Calculated properties

Ti3MoC4 (space group I4/mmm), (1 0 0) facet, 6.4 Å film by PET-OMat-S (machine-learned potential) -> surface energy 1.43 J/m2